Computed values

Ge(111), with one H on each top Ge atom, etch step (*Ge)3GeCl + HCl(g) → (*Ge)2GeCl2 + *GeH (HCl breaking the Ge-Ge back bond), 1.25 nm² cell by r2SCAN+rVV10 => interatomic distance between the newly bonded Ge and Cl atoms in the product 2.20 Å, interatomic distance between the newly bonded Ge and H atoms in the product 1.55 Å
bare Cu(100) surface, ordered monolayer of the phosphonic acid C11H26NO3P (R-PO(OH)2 → RPO3H* + ½ H2, R = 11-aminoundecyl) by optB88-vdW on rev-vdW-DF2 geometries (remark: this kind of calculation missed its lab check; at one density or more, a proton has passed between the heads, so the equation gives their average form) => packing density with the lowest energy per molecule among 3.94, 4.51 and 5.26 4.51 molecules/nm²
SiH2I2 adsorbed on Ni-terminated δ-Ni2Si(100) (axes b < a < c) precovered with 13.4 Si per nm², 1.05 nm² surface supercell by optB88-vdW//rev-vdW-DF2 (remark: the same calculation in rev-vdW-DF2 missed its lab check on clean surfaces; an adsorbate has partly split; an adsorbed state may be short-lived; it may split as it lands; it binds differently on the clean surface) => adsorption energy relative to that on the clean surface (positive = destabilized) 1.79 eV
amorphous mixed oxide of indium, gallium and zinc in the atomic proportions 1:4:1, O atom (neighbours Ga at 1.81 Å (which has 4 O), Zn at 1.89 Å (4 O), Zn at 1.98 Å (5 O)), no defects, quench #5, broadening = 1 eV, energy calibrated to expt. ZnO peak by r2SCAN with half a core hole (remark: such values missed their lab check; a learned potential made the glass) => leading-edge position of the O K-edge XAS at σ_abs = 0.25 Mb 532.43 eV, O K-edge absorption centroid position in the 528–548 eV window 539.00 eV, position of the 1st of 4 absorption peaks at the O K edge 535.6 eV, energy of the 2nd of 4 maxima in the oxygen K-edge X-ray absorption spectrum 538.9 eV, energy of the 3rd of 4 peaks in the O K-edge XAS spectrum 541.8 eV, O K-edge XAS peak position (4th of 4 peaks) 544.8 eV
amorphous mixed oxide of indium, gallium and zinc in the atomic proportions 2:3:1, Ga atom (neighbours O at 1.81, 1.84, 1.87 and 1.89 Å; nearest metal Ga at 2.92 Å; 2.33 Å from the defect) at an O vacancy (charge +2; the missing O was bonded to 1 In, 2 Ga and 1 Zn; nearest metals Zn at 2.2 Å, Ga at 2.3 Å, Ga at 2.3 Å, In at 2.5 Å and Ga at 3.3 Å) by HSE06 on r2SCAN geometries (remark: such values missed their lab check; a learned potential made the glass; includes a lasting rearrangement of the glass) => nuclear quadrupole coupling constant C_Q of ⁷¹Ga -16.3 MHz, quadrupolar asymmetry parameter η_Q 0.60
reaction Ta((CH3)3CN)(N(CH3)2)3(NH3)* → Ta((CH3)3CN)(HN(CH3)2)(N(CH3)2)2(NH2)* on N-terminated ε-TaN(10-11) by optB88-vdW//rev-vdW-DF2 (remark: this method puts whole depositions too far uphill; a pose with a barely broken bond is lower) => reaction energy at infinite separation of the adsorbed species -0.62 eV
amorphous-phase InGaZnO4, O atom (bonded to 3 In and 1 Zn; 3.81 Å from the defect) at an O vacancy holding one H (charge -1; as H on metal; the missing O was bonded to 1 In, 1 Ga and 1 Zn; nearest metals Zn at 1.7 Å, In at 1.9 Å, Ga at 2.3 Å, Ga at 2.6 Å and Ga at 3.1 Å) by DFT-r2SCAN (remark: not checked against measurements; a learned potential made the glass; it may ionize in a larger cell; metals trap two of the electrons, and in HSE06 such forms are almost never as stable as charge +1; without the cell's charged background, about 0.2 eV higher per unit of positive charge; with the core hole its sign may differ) => initial-state oxygen 1s core-electron binding energy minus its mean value in the film without defects -0.64 eV, initial-state oxygen 1s core-electron binding energy minus that of the same atom without the defect -0.16 eV
the aqueous cleavage of the Si-O bond of Si(OH)2F-OSi(OH)3 (a cluster model of SiO2) by water, 1 further explicit water, in pure water, associative path by r2SCAN-D4/SMD//B3LYP-D4 (remark: this method missed its lab check) => G_rel of the reactant complex (RC) at 25 °C, with the infinitely separated reactants set to zero -2.6 kJ mol⁻¹, ΔG_TS1 relative to the sum of the isolated reactants (Si–O bond making, T = 25 °C) 37.6 kJ mol⁻¹, relative Gibbs energy of intermediate 1 (adduct, 25 °C, separated reactants = 0) 31.7 kJ mol⁻¹, relative Gibbs energy of TS2 (2 H transfers, 25 °C, separated reactants = 0) 65.8 kJ mol⁻¹, Gibbs free energy of the second intermediate (adduct) relative to the separated reactants at 25 °C 48.5 kJ mol⁻¹, ΔG_PC relative to isolated reactants (T = 25 °C) 19.4 kJ mol⁻¹
amorphous In-Zn oxide (In:Zn = 1:3), 10 non-hydroxyl O atoms (those within 4 Å of the defect) at interstitial H (charge +1; as a hydroxyl; nearest metals Zn at 2.3 Å, In at 2.5 Å, In at 2.5 Å, In at 2.7 Å and In at 2.8 Å) by DFT-r2SCAN (remark: not checked against measurements; a learned potential made the glass; without the cell's charged background, about 0.2 eV higher per unit of positive charge) => average initial-state O 1s BE shift vs. the same atoms in the defect-free cell 0.14 eV
diamond cubic silicon, Bi_Si-C_i complex, spin state with total moment 1 μB for defect charge 0 and 0 μB for defect charge -1 by DD-r2SCAN => generalised configuration coordinate offset ΔQ between the 0 and -1 charge states 1.04 amu^½ Å, largest atom displacement on changing charge state, 0/-1 0.10 Å
amorphous Si3N4 with 4.3 NH2 and 4.3 NH per nm², etch step (*N)2Si(OH)2 + H2O(g) → (*N)Si(OH)3 + *NH (H2O breaking the Si-N back bond, with a neighbouring group of the surface as the proton's relay; once the site has reacted with 1 H2O), at the Si that starts bonded to O at 1.65, O at 1.66, N at 1.74 and N at 1.74 Å, whose 1.74 Å bond breaks, 1.16 nm² cell by r2SCAN+rVV10 (remark: this method missed its lab check on barriers; its edge-sharing tetrahedra may be unusually reactive; one patch of a glass that a learned potential made; one site of one small amorphous model; the surface is metastable, as it has a lower form) => barrier height ΔE‡ above the adsorbed pre-reaction complex 1.41 eV, ΔE‡ measured from the separated reactants 0.63 eV, reverse activation energy 1.68 eV, overall energy barrier (largest rise from any state to a later one) 1.41 eV
hydroxylated monoclinic HfO2(-111), with 2.3 terminal OH, 2.3 bridging OH and 2.3 H2O per nm², N atom (in C4H13N2Si; bonded to 2 C and Si) of the adsorbed product of the step O-H* + SiH(NMe2)3 → O-SiH(NMe2)2* + HNMe2, coverage 0.76 per nm² by HSE06 ΔSCF on r2SCAN+rVV10 geometries (remark: not checked against measurements; the product may have lower forms) => E_B(N 1s) − E_B(N 1s, N bonded to 2 C and Si in gas-phase SiH(NMe2)3) -0.21 eV
otherwise H-covered Ge(001)-2×1, reaction SiH2Cl2(g) → SiH2Cl* + Cl* (dissociative adsorption; SiH2Cl goes to the Ge atom and Cl to the Sn atom) at neighbouring atoms of two dimers in one row (bare Ge and bare Sn), 2.56 nm² cell by r2SCAN+rVV10 => interatomic distance of the newly created Si-Ge bond in the reaction product 2.39 Å, interatomic distance of the newly created Cl-Sn bond in the reaction product 2.38 Å
Al3 Cu2 in P-3m1, suspended (11-20)-oriented film, 0.61 nm in thickness,, 3-atomic-layer film with current flowing along [1-100] at 300 K by RPBE on rescaled r2SCAN geometries (remark: not checked against measurements) => ballistic conductance per unit width 5.74 G₀/nm, area-specific ballistic conductance G_bal/A 0.710 ×10¹⁵ S/m², ratio of ballistic conductance per cross-sectional area to that of the bulk 1.15, σ/σ_bulk (same constant τ) 1.03
monoclinic zirconia, F_O-Nb_Zr complex, charge +1, spin 1/2, on the O site with 3 Zr at a mean 2.09 Å, about C1 symmetry, nucleus: Zr with 7 O at 2.05 to 2.26 Å, 3.4 Å from the atom with the most spin by DD-PBE0 on HSE06 geometries (remark: not checked against measurements) => ⁹¹Zr quadrupole coupling constant C_Q -26.3 MHz
dissociation of adsorbed Si2Cl6 into 2 adsorbed SiCl3 on the Si-terminated TaSi2(10-12) surface precovered with 15.7 F per nm², 1.53 nm² surface supercell by optB88-vdW//rev-vdW-DF2 (remark: the same calculation in rev-vdW-DF2 missed its lab check on clean surfaces' barriers; the surface itself rearranges; the layer rearranges into a lower form than its reference; the layer has a lower arrangement that the search missed; the barrier may be far too high, as the path may not begin at the reactant's lowest pose; counts from the reactant's rearranged layer; the top may be too high, as its layer is in a higher form than the reactant's; the search may have missed a lower arrangement of the layer; may include a further rebuilding of the surface; further bonds break past the saddle) => intrinsic activation energy of the surface step, from the adsorbed reactant 4.07 eV
zirconium silicate (ZrSiO4) in I4_1/amd, P_Si-H_i complex, charge 0, Cs symmetry, local vibrational mode: the highest of 5, mainly a stretch of P-H by HSE06 at r2SCAN's lattice (remark: rough, as the stretch pulls hard on its neighbours) => harm. freq. 2629 1/cm
single Co adatom on a 1-ML pseudomorphic Ru overlayer on Rh(111) by RPBE (remark: not checked against measurements; the added element's arrangement is assumed) => lowest hopping diffusion barrier 0.231 eV
α-cristobalite SiO2(101) with 4.9 single silanols per nm², band of the C-H stretch of CH bonded to two C and Ru (4 modes per cell) at the reacting site before the step O-Ru(EtCp)* + N2H4 → O-Ru(NHNH2)* + EtCpH (earlier: Ru(EtCp)(dmpd) binds at O-H and loses dmpd as Hdmpd; dmpd = 2,4-dimethylpentadienyl), 1.6 nm² cell by rev-vdW-DF2 => mean bond distance of the stretching bonds 1.090 Å
amorphous indium-gallium oxide (1:5 In:Ga), Ga atom (bonded to 5 O; 2.59 Å from the defect) at interstitial H (charge -1; as a hydroxyl; nearest metals Ga at 2.5 Å, Ga at 2.5 Å, Ga at 2.6 Å, Ga at 2.6 Å and Ga at 3.0 Å) by LAK on r2SCAN geometries (remark: such values missed their lab check; a learned potential made the glass; metals trap two of the electrons, and in HSE06 such forms are almost never as stable as charge +1) => nuclear quadrupole coupling constant C_Q of ⁷¹Ga -16.8 MHz
decomposition of IrF6* to IrF5* + F* over Al/Ir-terminated IrAl(110) in the presence of coadsorbed CH3 (6.8 nm⁻²), 1.02 nm² surface supercell by harmonic transition-state theory on optB88-vdW//rev-vdW-DF2 (remark: the same calculation in rev-vdW-DF2 missed its lab check on clean surfaces' barriers; the saddle has no imaginary mode on a rigid slab; any barrier to entering the layer is left out; may be too fast, as any rise to the separated fragments isn't counted) => log10 of the reactive sticking coefficient at 300 °C, neglecting site blocking by the layer 0.0
HfO2/SiO2/Si0.75Ge0.25(001) (channel strained to Si), O atom (bonded to 1 Si at 1.62 Å and 1 Sb at 2.02 Å with an angle of 151°; bonded to the added Sb; at the Si0.75Ge0.25/SiO2 interface at the channel's upper face) at a Si dangling bond (backed by one Ge, one O and one Si) with Sb in place of the Si (charge 0; 0.3 Å into the Si0.75Ge0.25 from the Si0.75Ge0.25/SiO2 interface at the channel's upper face) in a stack by HSE06 ΔSCF (remark: atoms' shifts narrowly missed their lab check; one small model of the interface; the alloy is an ordered stand-in) => O 1s core-electron binding energy (CEBE) minus its mean inside the amorphous SiO2 on the channel's top face without the defect -1.96 eV
titanium disilicide (TiSi2) in Fddd, suspended (111)-oriented film, 1.24 nm in thickness,, shortest axis a, longest axis c, slab of 20 atomic planes terminated by Si on both sides, cut 0.28 Å above the next Si plane, top face carrying an ordered O layer at 4.4 atoms nm⁻², at 300 K with current in the [1-10] direction by RPBE on rescaled r2SCAN geometries (remark: not checked against measurements; partly reconstructed from the ideal cut; for the clean film: partly reconstructed from the ideal cut) => ballistic conductance relative to the clean film along the same crystal direction 0.924
Si–C bond cleavage by aqueous HF2⁻ in the low-k organosilicate cluster model Si(CH3)(OH)2-CH3, 3 explicit H2O added, c(etchant) = 1 mol/L, alternative path other than the lowest found, dissociative by LC-ωPBE-D3(BJ)/SMD//B3LYP-D4 (remark: this method missed its lab check; rough, as a constrained structure stands in for a saddle) => ΔG‡ at 25 °C (maximum rise in G from the reactants or any prior minimum) 178.8 kJ mol⁻¹
titanium monosilicide (TiSi) in Pnma, freestanding NW (wire axis ∥ [001], D = 0.48 nm), 6-atom Ti3Si3 repeat unit by RPBE on rescaled r2SCAN geometries (remark: partly reconstructed from the ideal cut; functionals differ widely on its moments; another spin state competes) => g(E_F), electronic density of states per atom at the Fermi level 0.463 states/(eV atom)
Mn at the bcc Mo Σ13 (431)[-111] symmetric tilt boundary, solute swapped for a Mo atom 2.9 Å from the plane of the boundary, one per 1.01 nm² of boundary area by DFT-r2SCAN (remark: this method missed its lab check) => ΔE_seg (bulk Mo substitutional reference, negative = exothermic segregation) 0.00 eV
Ta2AlC in P63/mmc, Ge on Ta's site by PBEsol on r2SCAN geometries (remark: not checked against measurements) => dissolution energy of Ge with elemental bulk Ge and Ta as reference states 4.07 eV
bilayer of H-MoSeTe (Se-Mo-Te from the bottom) on H-MoSeTe (Te-Mo-Se from the bottom) in AbA AcA stacking, stacking listed bottom to top, anions in uppercase by HSE06-D3(BJ) on r2SCAN+rVV10 geometries (remark: not checked against measurements; sensitive to the layer spacing, which this method didn't relax) => energy relative to AbA BaB stacking 141.53 meV per unit cell
ordered Hf0.5Zr0.5O2 in Pc, F_O-Sc_Hf complex, polar orthorhombic phase, Hf and Zr in alternate (001) planes, charge -1, spin 1/2, on the O site with 2 Hf and 1 Zr at a mean 2.11 Å, about C1 symmetry, nucleus: Sc with 6 O at 2.11 to 2.34 Å and 1 F at 2.13 Å, part of the defect, 3.97 Å from the atom with the most spin by DFT-HSE06 (remark: transition-metal guests' couplings missed their lab check) => weakest principal component of the scandium-45 hyperfine interaction 0.20 MHz, eigenvalue of the hyperfine matrix A(⁴⁵Sc) with the middle absolute value 0.51 MHz, scandium-45 principal hyperfine parameter of greatest magnitude 1.16 MHz, core-polarisation contribution to A_iso(⁴⁵Sc) -0.27 MHz
amorphous indium-gallium oxide (3:1 In:Ga), O atom (bonded to 3 In and 1 Ga at 1.89 to 2.36 Å), pristine, quenched model 8 by DFT-r2SCAN (remark: such values missed their lab check; a learned potential made the glass) => C_Q (e²qQ/h) of ¹⁷O -2.15 MHz, quadrupolar asymmetry parameter η_Q 0.73
amorphous Al2O3 with a surface OH density of 7.2 nm⁻², C atom (bonded to 3 H and C; one of 3 alike) of intact adsorbed (3-aminopropyl)triethoxysilane, adsorbate coverage of 0.45 per nm² by r2SCAN on r2SCAN+rVV10 geometries (remark: one small patch, and a learned potential made the glass; the surface is metastable, as it has a lower form) => ground-state partial charge on C from Bader analysis 0.03 e, Bader charge of C with the core hole (hole charge included) -1.12 e, gain in QTAIM electron population of the adsorbate due to the core hole (exaggerates the charge transfer) 0.06, full span of initial-state C 1s XPS shifts within the set of like atoms (highest − lowest) 0.54 eV
near-interface O vacancy with added NH, for a-HfO2 on a-SiO2, distance from interface 1 into the amorphous HfO2: 1.2 Å by HISS (remark: one site in one model; a nearby site is lower; a lower state of another sort isn't counted; a lower structure may be missing; the passivant doesn't stay bonded at the defect; includes a wider rearrangement of the stack; an unsure charge correction; its depth differs with its charge; not checked against measurements) => energy released on binding a free NH radical with the Fermi level at the top of the amorphous HfO2 valence band 12.92 eV